{"formula": "In-Sn compound In4Sn5", "sg": "C2/m", "case": "(010)-oriented surface, slab thickness = 7.2 Å", "xc": "HSEsol", "calculated energy band gap [eV]": 0.00}
{"formula": "PbCdSnS3 (lead cadmium tin sulfide)", "sg": "P3m1", "xc": "r2SCAN meta-GGA", "direction-averaged hole mass mh (harmonic mean) [m_e]": 0.455}
{"formula": "BeCd2SeTe2", "sg": "I-4m2", "xc": "r²SCAN+D3(BJ)", "direction-averaged hole mass mh (harmonic mean) [m_e]": 0.271}
{"formula": "L12 NbRu3", "case": "Ir-for-Nb substitution, 1-in-8 replacement", "xc": "r²SCAN+rVV10", "density of electronic states g(E) within roughly 0.4 eV on either side of the Fermi level [states/eV per atom]": 0.993}
{"formula": "Ca-Y-Al compound CaY2Al9", "sg": "R-3m", "case": "W-for-Ca substitution, 1-in-4 replacement", "xc": "BEEF-vdW", "density of electronic states g(E) within roughly 0.4 eV on either side of the Fermi level [states/eV per atom]": 0.495}
{"formula": "Mo-Ir compound MoIr2", "sg": "Cmcm", "case": "(010)-oriented surface, slab thickness = 14.3 Å", "xc": "HSE06 hybrid DFT", "calculated energy band gap [eV]": 0.00}
{"formula": "CaCuSb (calcium copper antimonide)", "sg": "P6_3/mmc", "case": "(11-20)-oriented surface, slab thickness = 8.8 Å", "xc": "DFT (PBEsol)", "VBM depth below vacuum [eV]": 3.99}
{"formula": "Cd3S2Se", "sg": "Cc", "xc": "r2SCAN meta-GGA", "formation energy from the elements [eV per atom]": -0.78}
{"formula": "chalcopyrite cadmium tin arsenide", "xc": "MACE-MPA-0 (machine-learned potential)", "shear modulus (VRH average) [GPa]": 14.35, "aggregate Young's modulus Y (VRH) [GPa]": 39.11, "C11 [GPa]": 61.61, "C12 [GPa]": 43.70, "C13 [GPa]": 40.72, "C33 [GPa]": 55.41, "experiment": "Young's modulus 75 GPa"}
{"formula": "Mg-In compound Mg7In", "sg": "P-6m2", "xc": "mBEEF", "density of electronic states g(E) within roughly 0.4 eV on either side of the Fermi level [states/eV per atom]": 0.394}
{"formula": "BeZnS2 (beryllium zinc sulfide)", "sg": "Pmn2_1", "case": "(010)-oriented surface, slab thickness = 14.5 Å", "xc": "r2SCAN meta-GGA", "surface energy γ [J/m2]": 0.62}
{"formula": "(11-20) ordered Sc2CS0.5Se0.5 surface", "sg": "P-6m2", "case": "slab thickness = 6.9 Å", "xc": "DFT-LDA", "E_vac − E_CBM [eV]": 3.57}
{"formula": "Sr-Ca compound Sr8Ca", "sg": "I4/mmm", "case": "(001)-oriented surface, slab thickness = 11.8 Å", "xc": "HISS", "density of electronic states g(E) within roughly 0.2 eV on either side of the Fermi level [states/eV per atom]": 1.114}
{"formula": "(11-20) hcp gold surface", "sg": "P6_3/mmc", "case": "slab thickness = 5.7 Å", "xc": "r2SCAN meta-GGA", "remark": "doubtful", "density of electronic states g(E) within roughly 0.2 eV on either side of the Fermi level [states/eV per atom]": 0.461}
{"formula": "Sn2PtS2Se4", "sg": "Cm", "xc": "r²SCAN+D3(BJ)", "mean atomic volume [Å3/atom]": 23.8}
{"formula": "K-Li-Ac-Bi compound KLi2AcBi2", "sg": "P-3m1", "case": "(11-20)-oriented surface, slab thickness = 7.3 Å", "xc": "r2SCAN meta-GGA", "surface energy γ [J/m2]": 0.63}